First-principles data

Compound  Space group  Functional  N(E) within ~0.2 eV of E$_F$ [states/eV per atom]
HfSTe  P3m1  rVV10+SOC  0.226